Calculated properties

1. 4H-SiC (space group P6₃mc, no. 186), P_Si–V_C center, 4H host, defect charge -1, C site (C–Si 4 × 1.89 Å) and Si site (Si–C 4 × 1.89–1.90 Å): r2SCAN (remark: such values missed their lab check) initial-state C 1s binding-energy shift from the perfect crystal (one atom 3.9 Å from the defect's centre) -0.60 eV, initial-state C 1s binding-energy shift from the perfect crystal (mean over 2 atoms 4.0 Å from the defect's centre) -0.58 eV